DFT results

According to r2SCAN, Ru at the Σ5 (210)[001] symmetric tilt grain boundary in bcc W (solute coverage 1.11 atoms/nm²) (remark: this method missed its lab check) has a segregation energy from its most stable site in bulk W (negative if bound) (most stable site) of -1.47 eV.